{"formula": "fluorinated monoclinic ZrO2(-111), with 18.0 F per nm²", "case": "ligand transfer F* + Al(C2H5)3 → C2H5* + AlF(C2H5)2, which hands C2H5 to a top Zr atom (originally bonded to 5 F and 3 O), 1.33 nm² cell", "xc": "RPBE//r²SCAN+rVV10", "remark": "r2SCAN+rVV10 missed its lab check on barriers; a higher saddle may lie on the way; a lower path may exist; a more strongly bound state lies off this path; the starting site has a lower form; the surface is metastable, as it has a lower form", "overall barrier (largest rise from any state to a later one, desorption included) [eV]": 1.00}